Calculated properties

At the WC level, Zr6MnAu [Fmmm] shows a density of states within about 0.4 eV of the Fermi level of 1.150 states/eV per atom. At the r2SCAN meta-GGA level, GdCu2O4 [I41/a] (remark: doubtful: the cell's symmetry or starting geometry may have kept it from a lower structure) shows a density of states within about 0.4 eV of the Fermi level of 0.228 states/eV per atom and a spin polarisation near the Fermi level of 88.26 %. According to GGA-PBEsol, intermetallic Ta3Co4Ag [P3m1, No. 156] has a formation energy of 0.30 eV per atom. Experimentally, Fe0.6Ni0.4 (alloy, Fm-3m) has a saturation moment per atom of 1.82 μB. At the mBEEF level, Fe3Ni2 [P-3m1] shows a magnetic moment of 2.11 μB per atom. At the HSE06 hybrid DFT level, GeHfO3 [Pm-3m, No. 221] shows a calculated band gap of 2.64 eV. According to GGA-PBEsol, intermetallic ScPtAg2 [P4/mmm, No. 123] has an elastic constant C13 of 111.5 GPa, an elastic constant C33 of 152.1 GPa, an elastic constant C44 of 27.44 GPa, a Poisson's ratio (Hill average) of 0.402, a longitudinal speed of sound in a polycrystal of 3.920 km/s and a transverse speed of sound in a polycrystal of 1.584 km/s. According to N12, intermetallic KBaBi [P-62m, No. 189] has a calculated band gap of 0.00 eV. According to r2SCAN meta-GGA, SnSe3 (tin selenide) [P4/nmm, No. 129] (remark: doubtful: it relaxed to a cell whose proportions differ from the given one's by over 8%) has a formation energy of -0.08 eV per atom. According to DFT-LDA, CdV2O4 [Cmcm] (remark: not the ground state) has a magnetic moment of 0.09 μB per atom. According to LMBJ, CsSr2BiO5 (cesium strontium bismuth oxide) [Immm, No. 71] has a calculated band gap of 2.75 eV. According to DFT-LDA, Ga4N2AsSb [Pmm2, No. 25] has a density of states within about 0.2 eV of the Fermi level of 0.198 states/eV per atom. According to DFT-LDA, ordered Cd0.5Hg0.25Zn0.25S [Pm, No. 6] (+1.5% biaxial strain in the (001) plane) has an electron effective mass of 0.10 electron masses. At the GGA-PBEsol level, intermetallic TiAg2Al [Fm-3m, No. 225] shows a volume of 16.1 Å³ per atom. At the DFT-LDA level, MnSnGe (manganese tin germanide) [I4mm, No. 107] (spins 90° spiral) shows a magnetic moment of 0.00 μB per atom. At the r2SCAN meta-GGA level, intermetallic TiPdNi4 [F-43m, No. 216] (+1.2% uniaxial strain along [001]) shows a density of 8.967 g/cm³, a mean distance to the nearest neighbour of 2.457 Å, a shortest distance from Ti to its first shell of neighbours of 2.728 Å, a longest distance from Ti to its first shell of neighbours of 2.860 Å and a mean transverse strain of -0.363 %. At the BLYP level, ZrPtSi (zirconium platinum silicide) [P-62m, No. 189] shows a formation energy of -0.95 eV per atom. At the HSE06@PBE level, SnZnO2 (tin zinc oxide) [P21/m, No. 11] shows a calculated band gap of 1.61 eV. At the HSE06 hybrid DFT level, Zn2LaAuTe4 (zinc lanthanum gold telluride) [P2/m, No. 10] (at 4 GPa) (remark: doubtful: the cells may differ in a second way, such as a distortion that only some of them made, so their differences needn't come from the stated change) shows a density of states within about 0.2 eV of the Fermi level of 0.052 states/eV per atom. At the GGA-PBEsol level, Pb2MgSn2Se5 (lead magnesium tin selenide) [R-3m, No. 166] shows a volume of 26.1 Å³ per atom. According to M06-2X, Ag3BiO4 (silver bismuth oxide) [I-42m, No. 121] (on the lattice of Ag3NbO4) has a calculated band gap of 2.65 eV. At the r2SCAN meta-GGA level, BaCuSnF6 (barium copper tin fluoride) [C2, No. 5] shows a density of 4.444 g/cm³, a mean distance to the nearest neighbour of 2.060 Å, a lattice constant a of 5.883 Å, a lattice constant b of 10.60 Å, a lattice constant c of 5.200 Å and a β of the conventional cell of 91.49 °. According to r2SCAN meta-GGA, Sr3Al2SnGe [Imm2] has a lattice constant a of 4.363 Å, a lattice constant b of 4.935 Å, a lattice constant c of 19.60 Å, a density of 4.000 g/cm³ and a mean distance to the nearest neighbour of 2.942 Å. According to r2SCAN meta-GGA, Zn3SSeTe [Imm2, No. 44] (+3% uniaxial strain along [010]) has a hole mass (harmonic mean over directions) of 0.298 m_e, an energy relative to the unstrained cell of 5.037 meV/atom and a uniaxial stress, positive in tension of 2.263 GPa. According to r2SCAN meta-GGA, Ti2Ta2Nb2C3 [C2/m] (+0.75% uniaxial strain along [100]) has a lattice constant a of 11.02 Å, a lattice constant b of 3.122 Å, a lattice constant c of 7.457 Å, a density of 9.134 g/cm³, a mean distance to the nearest neighbour of 2.151 Å and a shortest distance from C to its first shell of neighbours of 2.142 Å. According to vdW-DF-cx, Au8Ag3 [C2/m] (+1.5% biaxial strain in the (001) plane) (remark: doubtful: the k-mesh, or the interpolation on it, may be too coarse) has a density of states within about 0.4 eV of the Fermi level of 0.259 states/eV per atom. According to DFT-LDA, TiVHf2S8 (titanium vanadium hafnium sulfide) [P-3m1, No. 164] (remark: doubtful: it includes the strain energy of another functional's geometry) has a formation energy of -1.40 eV per atom. According to MACE-MPA-0 (machine-learned potential), intermetallic Nb8AlCo3Mo4 [Pm-3m, No. 221] has a shear modulus (Hill average) of 64.75 GPa, a Young's modulus (Hill average) of 175.8 GPa, an elastic constant C11 of 282.2 GPa, an elastic constant C12 of 167.0 GPa, an elastic constant C44 of 69.98 GPa and a Poisson's ratio (Hill average) of 0.357. According to PET-OMat-S (machine-learned potential), intermetallic MnFe3 [R-3m, No. 166] (-1.2% uniaxial strain along [0001]) has a volume of 11.1 Å³ per atom. According to rVV10, C6H6Se4 [P21, No. 4] (at 1.5 GPa) (remark: doubtful) has a hole mass (harmonic mean over directions) of 1.331 m_e. According to BEEF-vdW, intermetallic Rh4AuPb3 [P4/mmm, No. 123] has a volume of 18.7 Å³ per atom. At the GW (G0W0 from PBEsol) level, CsAgS3 (cesium silver sulfide) [C2/c, No. 15] (+2% biaxial strain in the (001) plane, other dimensions held) shows a calculated smallest direct gap of 3.051 eV. At the SG4 level, Pd4YCaSi2P2 [P4mm, No. 99] (+1% uniaxial strain along [110]) shows a calculated band gap of 0.00 eV.